Calculated properties

TlHgCuTe3 (Cm, #8) / PBEsol / calculated band-gap energy 0.00 eV
ordered Cd0.5Zn0.5S (R3m, #160), +1.5% shear, axes [0001] and [11-20] / r2SCAN / lowest zone-center optical phonon frequency (negative if imaginary) 33.44 cm⁻¹
NiSc2Mg2 (I4/mmm, #139) / rSCAN / DOS within ~0.2 eV of E_F 0.505 states/eV per atom
Co5AlTa2 (C222, #21), +2.4% axial strain in the [100] direction / r2SCAN / net spin moment 0.49 μ_B/atom